First-principles data

Zn4TeSe3 in #160, N on the Te site (NTe), under the most favorable growth conditions for the defect; r2SCAN+rVV10 with HSE06 band edges; midgap formation energy 0.87 eV
Ba3Ti2O7 in Fmm2, Ti vacancy, in the growth that favours it most; r2SCAN with HSE06 band edges (remark: further charges may be stable); midgap formation energy 2.34 eV
AlInSb2 in #160, missing In atom (VIn), under the most favorable growth conditions for the defect; r2SCAN+rVV10 with HSE06 band edges (remark: further charges may be stable); midgap formation energy 1.66 eV
Cu2CdSnTeSe3 in Cm, In on Cd's site, in the growth that favours it most; r2SCAN+rVV10 with HSE06 band edges; midgap formation energy 0.19 eV